formula, space group, case, theory, mean atomic volume of the crystalline phase from first-principles MD at 673 K [Å³ per atom]
Be5CO5, "Imm2, No. 44", "temperature: 673, phases: crystal", r²SCAN, 7.09